Computed values

At the r²SCAN on r²SCAN+rVV10 geometries level, a surface N atom (bonded to 2 Si, and to Zr of the adsorbate; 0.2 Å below the adsorbate-free surface's top heavy atom; one of 3 alike) beside intact adsorbed Zr(NEtMe)4 on bare (0001) face of beta-Si3N4 (0.67 nm⁻² coverage) (remark: the surface is metastable, as it has a lower form; partly dissociated, with a bond stretched by over 18%) shows a Bader charge of N (ground state) of -2.16 e, a Bader charge of N (with the core hole, counting its charge) of -1.65 e and a range of the initial-state N 1s shifts over the like atoms (highest less lowest) of 0.25 eV.
At the r²SCAN on r²SCAN+rVV10 geometries level, a surface N atom (bonded to H and 3 Al; level with the adsorbate-free surface's top heavy atom) beside the adsorbed product of the step N2H4 → NHNH2* + H* (N2H4 dissociates at a bond to H) on bare AlN (10-10) substrate (1.08 nm⁻² coverage) (remark: the product may have lower forms) shows a Bader charge of N (ground state) of -2.02 e and a Bader charge of N (with the core hole, counting its charge) of -1.59 e.
At the r²SCAN on r²SCAN+rVV10 geometries level, an N atom (in C8H24N4Ta; bonded to 2 C and Ta, and to Hf of the surface; one of 2 alike) of the adsorbed product of the step O-H* + Ta(NMe2)5 → O-Ta(NMe2)4* + HNMe2 on hydroxylated m-HfO2(001) at a bridging OH coverage of 7.6 nm⁻² (0.95 nm⁻² coverage) (remark: the product may have lower forms) shows a Bader charge of N (ground state) of -1.24 e, a Bader charge of N (with the core hole, counting its charge) of -1.19 e, an adsorbate's gain of Bader electrons with the core hole (which overstates the charge transfer) of 0.22 and a range of the initial-state N 1s shifts over the like atoms (highest less lowest) of 0.21 eV.